Simulation summary

GaNi2Y, thin film exposing the (11-20) face, about 12 Å thick (on the ordered crystal's own axes), with In for the outermost Ga by HSE => average DOS within approximately ±0.2 eV of the Fermi level 0.530 states/eV per atom
SnBa3Cl2, thin film exposing the (010) face, about 10 Å thick (on the ordered crystal's own axes) by GGA-PBEsol => average DOS within approximately ±0.2 eV of the Fermi level 0.374 states/eV per atom
CaPt2Ga2 (I4/mmm), (100) surface, 8.2 Å film by GGA-PBEsol => average DOS within approximately ±0.2 eV of the Fermi level 0.443 states/eV per atom
Sc2O (P-3m1, No. 164), (11-20) face, 6.4 Å film by GGA-PBEsol => average DOS within approximately ±0.2 eV of the Fermi level 1.008 states/eV per atom
ZnRh2Ba (R3m, No. 160), (11-20) face, 6.6 Å film by rev-vdW-DF2 => average DOS within approximately ±0.2 eV of the Fermi level 1.093 states/eV per atom
Ga2Al3O8 (C2/m), (100) surface, 13.5 Å film by r²SCAN+rVV10 => average DOS within approximately ±0.2 eV of the Fermi level 0.546 states/eV per atom
Ni3Cu2Ga (Cmmm), (100) surface, 11.0 Å film by GGA-PBEsol => average DOS within approximately ±0.2 eV of the Fermi level 0.627 states/eV per atom
Sn2GaMgBa (I-4m2, No. 119), (100) face, 7.0 Å film by GGA-PBEsol => average DOS within approximately ±0.2 eV of the Fermi level 0.494 states/eV per atom
Sn2BaGe2 (I4/mmm, No. 139) by mBEEF => average DOS within approximately ±0.2 eV of the Fermi level 0.383 states/eV per atom
Zn2ScLa (P4/mmm, No. 123), (110) face, 7.3 Å film by AM05 => average DOS within approximately ±0.2 eV of the Fermi level 1.060 states/eV per atom
HfRh2Al5 (I4/mmm), (100) surface, 10.1 Å film by r²SCAN => average DOS within approximately ±0.2 eV of the Fermi level 0.535 states/eV per atom
Zr4YN4 (I4/m, No. 87) by r²SCAN => average DOS within approximately ±0.2 eV of the Fermi level 0.329 states/eV per atom